Computed values

formula & space group & case & method & remark & result \\
\hline
orthorhombic Sc$_2$AsSbO$_8$ & Cmmm, #65 & - & r2SCAN & - & m$_h$* (harmonic average over directions) 1.826 m_0; G$_H$ 107.1 GPa; Hill Young's modulus E$_H$ 272.8 GPa; ν (Hill average) 0.274; speed of sound (longitudinal, polycrystalline) 8.204 km/s \\
tetragonal germanium diselenide (GeSe$_2$) & I$\bar{4}$2d, #122 & P = 2 GPa & PBEsol+D3(BJ)-ATM & doubtful: it relaxed to a cell whose proportions differ from the given one's by over 8% & m$_h$* (harmonic average over directions) 0.259 m_0 \\
GeH2Br2 & C2/m & - & r2SCAN+rVV10 & doubtful & m$_h$* (harmonic average over directions) 1.630 m_0 \\
wurtzite magnesium selenide & - & uniaxial strain ε = -1.5% along [11$\bar{2}$0] & PBEsol & - & m$_h$* (harmonic average over directions) 0.549 m_0; E$_{strain}$ 0.786 meV per atom; uniaxial tensile stress (negative in compression) -0.635 GPa \\